{"formula": "Ba2Mg2Se3S", "sg": "Pmm2, no. 25", "xc": "r²SCAN", "volume per atom [Å³/atom]": 28}